DFT results

[r²SCAN ΔSCF on r²SCAN+rVV10 geometries] amorphous SiO2 with a surface OH density of 4.1 nm⁻², Al atom (in C2H6Al; bonded to 2 C, and to 2 O of the surface) of reacted AlHMe2 (split into C2H6Al (on O) and H (on Si)), 0.69 nm⁻² coverage (remark: not checked against measurements; one small patch, and a learned potential made the glass; the surface is metastable, as it has a lower form; other products may be lower): core-level Al 2p3/2 binding-energy shift (relative to Al bonded to H and 2 C in gaseous AlHMe2) = -0.65 eV, initial-state part of the Al 2p3/2 shift (relative to Al bonded to H and 2 C in gaseous AlHMe2) = 0.29 eV, final-state (screening) part of the Al 2p3/2 shift (relative to Al bonded to H and 2 C in gaseous AlHMe2) = -0.94 eV